Computed values

An O atom (in C6H17N2OZr; bonded to H and Zr, and to La of the surface; accepting an H bond from O) of the adsorbed product of the step O-Zr(NEtMe)3* + H2O → O-Zr(NEtMe)2(OH)* + HNEtMe (earlier: Zr(NEtMe)4 binds at O-H and loses NEtMe as HNEtMe) on hydroxylated hexagonal La2O3(0001), with 10.0 OH per nm² (coverage 0.83 per nm²) was studied in r2SCAN ΔSCF on r2SCAN+rVV10 geometries (remark: not checked against measurements; one of several forms of this termination; the surface is metastable, as it has a lower form; the product may have lower forms; a little less sure, as it converged slowly), where its O 1s binding energy shift relative to O bonded to 2 H in gas-phase H2O equals -4.85 eV and its screening contribution to the O 1s binding energy shift with respect to O bound to 2 H atoms in gaseous H2O equals -3.30 eV.

Within LAK ΔSCF on r2SCAN geometries, an O atom (neighbours Ga at 1.87 Å (which has 4 O), Ga at 1.93 Å (5 O), Zn at 1.94 Å (4 O); 2.36 Å from the defect) at interstitial H (charge -1; as H on metal; nearest metals Ga at 1.5 Å, Zn at 2.2 Å, Ga at 2.7 Å, Ga at 3.2 Å and Zn at 3.7 Å) in a-Ga-Zn-O (cation ratio Ga:Zn = 2:1) (remark: not checked against measurements; a learned potential made the glass; usually not the lowest form at this charge; without the cell's charged background, about 0.2 eV higher per unit of positive charge) is found to have an O 1s core-level binding energy shift relative to the O average in the defect-free film of -0.51 eV.

Within PBEsol ΔSCF on r2SCAN geometries, the (C_O + Sn_Hf) complex in baddeleyite-type HfO2 (charge +2, on the O site with 3 Hf at 2.04 to 2.14 Å, atom: O with 1 C at 1.44 Å and 2 Hf at 2.16 to 2.17 Å, 1.4 Å from the defect) (remark: such values missed their lab check) is found to have an O 1s core-level shift relative to the same site in the perfect crystal of 1.77 eV and an O 1s XPS chemical shift vs. the mean of all oxygen sites in the defect-free crystal of 1.53 eV.